Q: What does PBE give for MnFe3 (space group Cmmm)?
A: The lattice parameter a is 2.806 angstrom, the b-axis length is 3.990 angstrom and the c is 8.043 angstrom.

Q: What does PBE give for monoclinic Fe4B3 (space group C2/c)?
A: The lattice parameter a is 6.432 angstrom, the b-axis length is 4.981 angstrom, the c is 7.623 angstrom, the theoretical density is 7.098 g/cm3, the average nearest-neighbor distance is 1.967 angstrom and the β (conventional cell) is 101.4 deg.